[r2SCAN+rVV10] hydroxylated bixbyite In2O3(111), with 3.4 bridging OH per nm², after replacing 0.6 OH per nm² by Cl, periodic surface cell, 1.78 nm² in area: shift of the vacuum level from the unmodified surface (against the potential deep in the slab) = 0.36 eV
[HSE06//r2SCAN+rVV10] hydroxylated monoclinic HfO2(-111) at 2.3 terminal and 2.3 bridging OH per 100 Å², after adsorbing 6.1 HCl per 100 Å², periodic surface cell, 1.31 nm² in area: shift of the vacuum level from the unmodified surface (against the potential deep in the slab) = 1.34 eV
[RPBE//r2SCAN+rVV10] fluorinated monoclinic ZrO2(001), with 7.5 bridging F per nm², after adsorbing 5.6 HF per nm², 1.07 nm² cell (remark: a rebuilt layer, which a real surface needn't reach): shift of the vacuum level from the unmodified surface (against the potential deep in the slab) = -0.03 eV
[rev-vdW-DF2//r2SCAN+rVV10] β-phase Si3N4(0001) with 6.0 NH2 and 6.0 NH per nm² and 4.0 HF per nm² adsorbed on it, periodic surface cell, 1.50 nm² in area: shift of the vacuum level from the unmodified surface (against the potential deep in the slab) = 0.66 eV
[RPBE//r2SCAN+rVV10] silicon (111), monolayer chlorine-terminated (one Cl per top Si atom), after 5.2 Cl per nm² are replaced by fluorine, periodic surface cell, 1.15 nm² in area (remark: r2SCAN+rVV10 missed its lab check on level shifts): shift of the vacuum level from the unmodified surface (against the potential deep in the slab) = 0.46 eV
[HSE06//r2SCAN+rVV10] hydroxylated anatase TiO2(001), with 4.7 terminal OH per nm², after adsorbing 1.6 HF per nm², 1.28 nm² cell (remark: a rebuilt layer, which a real surface needn't reach): shift of the vacuum level from the unmodified surface (against the potential deep in the slab) = -0.36 eV
[HSE06//r2SCAN+rVV10] AlN(10-10), with one NH2 on each top Al and one H on each top N, after adsorbing 2.2 HF per nm², periodic surface cell, 0.93 nm² in area: shift of the vacuum level from the unmodified surface (against the potential deep in the slab) = 0.27 eV
[RPBE//r2SCAN+rVV10] initially bare GaAs(110), after adsorbing 17.7 Cl per nm², 1.35 nm² cell (remark: a rebuilt layer, which a real surface needn't reach; r2SCAN+rVV10 missed its lab check on level shifts): shift of the vacuum level from the unmodified surface (against the potential deep in the slab) = 1.29 eV
[r2SCAN+rVV10] HF/SiO2(0001) (α-quartz, 2.8 molecules nm⁻² adsorbed on the clean siloxane-bridged surface), periodic surface cell, 1.44 nm² in area (remark: a rebuilt layer, which a real surface needn't reach): shift of the vacuum level from the unmodified surface (against the potential deep in the slab) = 0.12 eV
[rev-vdW-DF2//r2SCAN+rVV10] rearranged, otherwise clean β-Ga2O3(010) slab with HF adsorbed at an areal density of 2.9 nm⁻², periodic surface cell, 1.37 nm² in area (remark: a rebuilt layer, which a real surface needn't reach): shift of the vacuum level from the unmodified surface (against the potential deep in the slab) = -1.28 eV
[r2SCAN+rVV10] 4H-SiC(0001), with one H on each top Si atom, after adsorbing 12.2 H per nm², periodic surface cell, 0.98 nm² in area (remark: a rebuilt layer, which a real surface needn't reach; on the hexagonally stacked one of this polytype's two terraces; this method missed its lab check on level shifts): shift of the vacuum level from the unmodified surface (against the potential deep in the slab) = -0.33 eV
[r2SCAN+rVV10] MgO(111) pre-hydroxylated to 13.1 bridging OH per nm², with 8.7 HF per nm² subsequently adsorbed, periodic surface cell, 0.92 nm² in area (remark: a rebuilt layer, which a real surface needn't reach): shift of the vacuum level from the unmodified surface (against the potential deep in the slab) = 3.33 eV
[RPBE//r2SCAN+rVV10] initially bare diamond(100), with symmetric dimers (2×1), after adsorbing 23.7 O per nm², 1.01 nm² cell (remark: a rebuilt layer, which a real surface needn't reach; r2SCAN+rVV10 missed its lab check on level shifts; r2SCAN+rVV10's magnetism here may be an artefact): shift of the vacuum level from the unmodified surface (against the potential deep in the slab) = 3.13 eV
[RPBE//r2SCAN+rVV10] initially clean w-ZnO(10-10) after exchanging 6.0 O per nm² for 2 Cl each, periodic surface cell, 1.34 nm² in area: shift of the vacuum level from the unmodified surface (against the potential deep in the slab) = 1.33 eV
[rev-vdW-DF2//r2SCAN+rVV10] previously adsorbate-free (110) face of rutile-structure SnO2 in which 2 chlorine atoms take the place of each of 2.3 oxygen atoms per nm², periodic surface cell, 1.29 nm² in area (remark: sensitive to the slab's thickness): shift of the vacuum level from the unmodified surface (against the potential deep in the slab) = 0.34 eV
[RPBE//r2SCAN+rVV10] S-substituted amorphous InGaZnO4 (6.0 O/nm² replaced, initially bare surface), periodic surface cell, 1.16 nm² in area (remark: a rebuilt layer, which a real surface needn't reach; one patch of a glass that a learned potential made): shift of the vacuum level from the unmodified surface (against the potential deep in the slab) = -0.03 eV